First-principles data

| Formula | Case | Functional | Remark | Result |
|---|---|---|---|---|
| Si(100)-(2×1), with one F on each dimer atom | N atom (in C2H6N; bonded to 2 C, and to Si of the surface) of reacted HfCp(NMe2)3 (split into C9H17FHfN2 (with F from the slab, with no bond to the surface) and C2H6N (on Si)), coverage 0.85 per nm² | r2SCAN+rVV10 | other products may be lower | min. N-C bond distance 1.45 Å; maximum N–C bond length 1.46 Å; N–Si(surf) bond length 1.71 Å; perpendicular height above the outermost heavy atom of the adsorbate-free substrate 0.2 Å |
| a-GaZnO (Ga:Zn = 5:1) | O atom (bonded to 2 Ga and 1 Zn; 2.44 Å from the defect) at an O vacancy (charge +2; the missing O was bonded to 3 Ga; nearest metals Ga at 1.7 Å, Ga at 2.4 Å, Ga at 2.7 Å, Ga at 2.9 Å and Ga at 3.2 Å) | r2SCAN meta-GGA | not checked against measurements; a learned potential made the glass; without the cell's charged background, about 0.2 eV higher per unit of positive charge; with the core hole its sign may differ | initial-state O 1s core-level binding energy shift relative to the O average in the defect-free film 0.07 eV; ΔEB(O 1s, initial state) with respect to the same site in the defect-free cell 0.35 eV |
| amorphous In-Ga-Zn oxide (In:Ga:Zn = 3:2:1) | O atom (bonded to 3 In; 3.48 Å from the defect) at an O vacancy with one H 2.4 Å away (charge -1; as H on metal; the missing O was bonded to 1 In, 1 Ga and 2 Zn; the metals nearest to the vacant site are In at 1.7 Å, In at 1.9 Å, Ga at 2.5 Å, In at 2.5 Å and In at 3.4 Å) | HSE06 on r2SCAN geometries | such values missed their lab check; a learned potential made the glass; it may ionize in a larger cell; metals trap two of the electrons, and in HSE06 such forms are almost never as stable as charge +1 | ¹⁷O quadrupole coupling C_Q (eQV_zz/h) 4.20 MHz |
| clean Co(0001) surface after uptake of 9.5 Cl atoms/nm² | removal of one surface atom as Co(g), 0.63 nm² cell | RPBE//r2SCAN+rVV10 | not checked against measurements; an upper bound; its electronic state is in doubt | energy required for removal at the least strongly held site found, any ligands being taken from the surface 4.78 eV |
| hydroxylated (-111) face of monoclinic-phase ZrO₂ with bridge-bonded OH at an areal density of 4.5 nm⁻² | band of the Hf-Cl stretch of Cl bonded to Hf (mixed with the antisymmetric Zr-O stretch of O bonded to Hf and two Zr; one mode per cell) at the reacting site after the step O-H* + HfCl4 → O-HfCl3* + HCl, 1.3 nm² cell | rev-vdW-DF2 | such values missed their lab check in r2SCAN+rVV10; the product may have lower forms; less sure, as it couples to atoms that were held | harmonic frequency 337 cm⁻¹ |
| (11-20) face of 4H-SiC, initially bare, after uptake of 18.6 F per square nanometre | reaction 1/2 F2(g) → F(surface), 1.07 nm² cell | r2SCAN+rVV10 | this method missed its lab check on metals; a rebuilt layer, which a real surface needn't reach | avg. reaction energy, zero to current coverage -4.25 eV; mean energy of reaction for raising the coverage from 14.9 per nm² to this value -3.38 eV |
| bare (-111) surface of monoclinic HfO₂ | band of the torsion of CH3 bonded to N (mixed with the skeletal bend at Si bonded to two C, N and O; rock of CH3 bonded to Si; the highest in wavenumber of 3 such; one mode per cell) at the reacting site after the step SiMe2(NMe2)2 → SiMe2(NMe2)* + NMe2*, 1.3 nm² cell | r2SCAN+rVV10 | not checked against measurements; the product may have lower forms | IIR per cell (E ⊥ surface) 0.0 km/mol |
| Ta(CH₃)₃Cl₂* on TaSi₂(10-12) (Si-terminated) with 7.9 Cl per nm² pre-adsorbed | 1.53 nm² cell | rev-vdW-DF2 | this method missed its lab check on clean surfaces; the surface itself rearranges; the layer rearranges into a lower form than its reference; may include a further rebuilding of the surface; it binds differently on the clean surface | ΔΔE_ads vs. clean surface (positive = weaker binding) 0.83 eV |